DFT results

When Ag2CdSiS2Se2 in C2 (-0.8% biaxial strain in the (001) plane) is calculated with PET-MAD-S 1.6 (machine-learned potential), the volume per atom is 23.7 Å³ per atom.
We ran MACE-MPA-0 (machine-learned potential) on Cu7Ni5 in P3m1, No. 156 and found that its E_f is 0.02 eV/atom.
When Ag4In3SbO4S4 in I4mm is calculated with DFT (PBEsol), the volume per atom is 16.2 Å³ per atom.
We ran DFT-LDA on Au4W in I4/m, No. 87 (remark: doubtful: the average over energy may be far from the value at the Fermi level itself, and can even change the other way) and found that its D(E) averaged from about 0.2 eV below to about 0.2 eV above EF is 0.979 states/eV per atom.
When C28H14Cl2N4 in P-1, No. 2 is calculated with r2SCAN-L, the computed bandgap is 0.15 eV.
When TiFe2Al in P4/mmm is calculated with DFT (PBEsol), the volume per atom is 11.9 Å³ per atom.
When PbMg4P2As2 in P4/mmm, No. 123 is calculated with PET-OMat-S (machine-learned potential), the E_f is -0.26 eV/atom.
We ran r2SCAN+D3(BJ) on Mo3WSe8 in P-6m2, No. 187 and found that its computed min. direct gap is 1.374 eV.
When Li2ZnBr2I2 in P1 is calculated with HSE06+BSE, the binding energy of the first direct exciton is 0.656 eV, the first bright exciton energy EX is 3.890 eV and the index of refraction at 589 nm (excitons included) is 2.052.
We ran DFT (PBEsol) on AmO2 in P42/mnm (remark: doubtful) and found that its D(E) averaged from about 0.2 eV below to about 0.2 eV above EF is 0.759 states/eV per atom and its near-EF spin polarization is 100 %.
When NbMoSe4 in R3m (at 8 GPa) is calculated with GFN1-xTB (tight binding), the D(E) averaged from about 0.4 eV below to about 0.4 eV above EF is 0.543 states/eV per atom.
We ran r2SCAN meta-GGA on K4Sn4As2SbP in Cm and found that its volume per atom is 32.4 Å³ per atom.